First-principles data

Crystal, Space group, System, Functional, Remark, Result
freestanding graphene, -, "one impact of a neutral 25 eV Kr atom, incident along the normal, on a line that passes 1.10 Å from C at the top and 1.11 Å from C at the top, slab at 0 K, at the moment of the greatest force on the projectile", RPBE on r²SCAN geometries, "not checked against measurements; one trajectory, not a mean", potential energy (relative to the slab at rest and the projectile far away) 11.66 eV
reaction HfH(cyclo[CCHCHCHCH])(NH)Cl* → HfH(NH)Cl* + cyclo[CCHCHCHCH]* on Hf/N-terminated HfN(100), -, -, rev-vdW-DF2, this method missed its lab check; the saddle has no imaginary mode on a rigid slab; an earlier saddle may be higher, activation barrier from the adsorbed reactant 1.08 eV
gas-phase silylation Mo((CH3)3CN)2Cl2 + Si2H6 → Mo((CH3)3CN)2(SiH3)Cl + SiH3Cl, -, -, transition-state theory with Eckart tunneling on PBE0-D3(BJ)//ωB97X-D3(BJ), not checked against measurements, "log10 of the rate constant in cm³ molecule⁻¹ s⁻¹ (100 °C, high-pressure limit) -31.9; log10 of the rate constant in cm³ molecule⁻¹ s⁻¹ (200 °C, high-pressure limit) -28.5; log10 of the rate constant in cm³ molecule⁻¹ s⁻¹ (300 °C, high-pressure limit) -26.3; log10 of the rate constant in cm³ molecule⁻¹ s⁻¹ (400 °C, high-pressure limit) -24.7"
Si, -, "defect pair of tellurium at a substitutional site and tellurium at a substitutional site (TeSi–TeSi), in its lowest form at each charge", r2SCAN meta-GGA, -, "relaxation volume (charge 0) 23.1 Å³; slope of the formation energy with tensile biaxial strain in the (001) plane (charge 0) -177 meV/%; slope of the formation energy with tensile strain under uniaxial stress along [110] (charge 0, minimum over orientations) -84 meV/%; slope of the formation energy with tensile strain under uniaxial stress along [110] (charge 0, maximum over orientations) -81 meV/%"
initially clean Ge(100)-p(2×2) with buckled dimers after adsorption of 1.6 S atoms per nm², -, 1.28 nm² cell, r²SCAN+rVV10, "a rebuilt layer, which a real surface needn't reach; from a provisional projection", mean ICOHP of the intact back bonds to Ge before the modification (surface Ge bonded to 1 S of the added atoms) -4.80 eV; mean ICOHP of the intact back bonds to Ge after the modification (surface Ge bonded to 1 S of the added atoms) -4.74 eV
amorphous In-Ga-O with In:Ga = 1:1, -, "O atom (bonded to 3 In and 1 Ga; 3.21 Å from the defect) at an O vacancy holding one H (charge -1; as H on metal; the missing O was bonded to 4 In; nearest metals In at 2.0 Å, In at 2.1 Å, In at 2.3 Å, In at 2.4 Å and In at 3.8 Å)", LAK on r²SCAN geometries, "such values missed their lab check; a learned potential made the glass; it may ionize in a larger cell; metals trap two of the electrons, and in HSE06 such forms are almost never as stable as charge +1", quadrupole coupling C_Q of ¹⁷O 2.94 MHz
InGaZnO4, P2/m, "Si on Ga's site next to interstitial F, with its cations ordered, net spin 2 μB at charge +2 and 1 μB at charge +1", HSE06 hybrid DFT, "the same atoms are lower as another defect; the pair isn't bound at some charges; from an extrapolated curve; such barriers missed their lab check, and real ones can be far lower", classical capture barrier from the configuration-coordinate curves (electron capture at charge +2) 0.43 eV; Marcus capture barrier (electron capture at charge +2) 0.62 eV; Marcus capture barrier (hole capture at charge +1) 0.21 eV
monoclinic ZrO2, P21/c, "defect pair of an oxygen vacancy and a lanthanum dopant on a zirconium site (VO–LaZr), charge +2, spin 1/2, on the O site with 3 Zr at a mean 2.09 Å, about C1 symmetry, nucleus: O with 2 Zr at 1.98 to 2.19 Å and 1 La at 2.40 Å, 2.43 Å from the atom with the most spin", HSE06 hybrid DFT, -, principal ¹⁷O hyperfine value (smallest in size) -1.08 MHz; principal ¹⁷O hyperfine value (middle in size) -1.59 MHz; principal ¹⁷O hyperfine value (largest in size) -95.6 MHz; core-polarization part of the isotropic ¹⁷O hyperfine coupling 27.0 MHz
amorphous phase of In-Ga-Zn-O with 1:4:1 cation stoichiometry, -, "O atom (bonded to 2 In and 1 Ga; 3.71 Å from the defect) at interstitial H (charge +1; as a hydroxyl; nearest metals Ga at 2.3 Å, Ga at 2.6 Å, In at 2.7 Å, Zn at 3.0 Å and Ga at 3.2 Å)", LAK on r²SCAN geometries, such values missed their lab check; a learned potential made the glass, quadrupole coupling C_Q of ¹⁷O 4.38 MHz
bare Co(0001), -, "C atom (in C5MoO5; bonded to O and Mo, and to 3 Co of the surface) of the adsorbed product of the step Mo(CO)6 → Mo(CO)5* + CO*, coverage 1.19 per nm²", PBEsol ΔSCF on r²SCAN+rVV10 geometries, not checked against measurements; the product may have lower forms, "core-level C 1s binding-energy shift (relative to C bonded to O and Mo in gaseous hexacarbonylmolybdenum, after adding the adsorbate-free surface's work function) -2.88 eV"
hydroxylated monoclinic HfO2(-111) with 2.3 terminal OH and 2.3 bridging OH per nm², -, "recoil ejection of O from the surface, kick along the outward normal to the O atom, which has 3 O-Hf bonds to the surface and lies 1.75 Å below the highest atom, 1.31 nm² cell at 0 K, one trajectory after a recoil of 10.97 eV", r²SCAN molecular dynamics, -, magnetic moment within the O's atomic spheres (at 54.88 fs) 1.24 μB; magnetic moment within the O's atomic spheres (at 66.88 fs) 1.29 μB
"otherwise clean Si0.5Ge0.5(001)(2×1) of an unrelaxed epilayer lattice-locked to silicon, −2.0% biaxial strain", -, "reaction AlCl2* → AlCl* + Cl* (decomposition of an adsorbed fragment; the group's Cl moves to a surface Si atom that is two bonds from its site, and its Al atom bonds to a surface Si atom that is bonded to its site) at the two atoms of one dimer (Si-AlCl2 and Si-Cl), 2.36 nm² cell", rev-vdW-DF2//r²SCAN+rVV10, r2SCAN+rVV10 missed its lab check on barriers; one random arrangement of the alloy; the surface rearranged as it relaxed, activation barrier 0.11 eV; reverse barrier 0.00 eV
OH⁻-induced Si–Si cleavage of Si(SiH3)2(OH)-SiH3 in water (cluster model for Si), -, "6 further explicit waters, etchant at 1 mol/L, associative path", ωB97M-V/C-PCM//B3LYP-D4, this method missed its lab check; the change with temperature is unreliable, "log10 of the Eyring rate per bond in s⁻¹ (80 °C, 1 mol/L of etchant) 6.0"
BN, F-43m, "defect pair of a silicon dopant on a boron site and a carbon dopant on a boron site (SiB–CB), charge +1, spin 1/2, about Cs symmetry", DD-PBE0 on HSE06 geometries, this charge is never the stable one, net spin on all the B atoms 0.16 electrons; net spin on all the C atoms 0.61 electrons; net spin on all the N atoms 0.22 electrons; net spin on all the Si atoms 0.01 electrons
amorphous phase of In-Ga-Zn-O with 5:1:6 cation stoichiometry, -, "In atom (bonded to 5 O; 3.51 Å from the defect) at interstitial H (charge -1; as a hydroxyl; nearest metals Zn at 2.5 Å, Zn at 2.6 Å, Ga at 2.7 Å, In at 2.7 Å and In at 2.8 Å)", HSE06 on r²SCAN geometries, "such values missed their lab check, which had only other elements; a learned potential made the glass; it may ionize in a larger cell; metals trap two of the electrons, and in HSE06 such forms are almost never as stable as charge +1; includes a lasting rearrangement of the glass", quadrupole coupling C_Q of ¹¹⁵In 235 MHz
ordered Hf0.5Zr0.5O2, Pc, "defect pair of an interstitial hydrogen atom and a scandium dopant on a hafnium site (H_i–Sc_Hf), an ordered alloy, in its lowest form at each charge", DD-r²SCAN, not checked against measurements, lowest principal value of the elastic dipole (positive if it expands the crystal) (charge 0) -0.7 eV; middle principal value of the elastic dipole (positive if it expands the crystal) (charge 0) 2.4 eV; highest principal value of the elastic dipole (positive if it expands the crystal) (charge 0) 4.9 eV